When the carbon–oxygen complex (C_i–O_i) in 4H-SiC (4H structure, charge state -2, at the carbon site coordinated by 4 silicon atoms at 1.88 to 1.90 Å) is calculated with DFT (r2SCAN) (remark: such values missed their lab check), the C 1s binding energy shift relative to defect-free bulk in the initial-state approximation (single atom 0.7 Å from the defect centre) is -0.21 eV, the C 1s binding energy shift relative to defect-free bulk in the initial-state approximation (single atom 1.7 Å from the defect centre) is -1.80 eV, the C 1s binding energy shift relative to defect-free bulk in the initial-state approximation (single atom 2.3 Å from the defect centre) is -1.28 eV, the C 1s binding energy shift relative to defect-free bulk in the initial-state approximation (single atom 2.4 Å from the defect centre) is -1.28 eV, the C 1s binding energy shift relative to defect-free bulk in the initial-state approximation (single atom 2.6 Å from the defect centre) is -1.23 eV and the C 1s binding energy shift relative to defect-free bulk in the initial-state approximation (single atom 2.8 Å from the defect centre) is -1.30 eV.